Calculated properties

When an O vacancy with added F near the interface of monoclinic HfO2(001) on amorphous SiO2 (at a depth of 5.9 Å in monoclinic HfO2 from interface 1) is calculated with TASK (remark: one site in one model; shallow levels aren't counted), the stable charge with the Fermi level at the VBM of monoclinic HfO2 is 1 e and the stable charge with the Fermi level at the CBM of monoclinic HfO2 is -1 e.